First-principles data

r2SCAN+rVV10 run on Ba3BeZr6Cl18 [R-3c] finished: ΔHf = -2.29 eV per atom